DFT results

formula & space group & system & theory & remark & binding energy of the complex (positive if association is favoured) [eV] \\
\hline
Ru & P63/mmc & Cu_Ru-N_i pair, cell with 96 lattice sites, defect–defect distance 4.46 Å, 1 bridging host atom, N 6-fold coordinated to Ru & r2SCAN meta-GGA & not checked against measurements; may not be converged with the k-mesh & 0.048 \\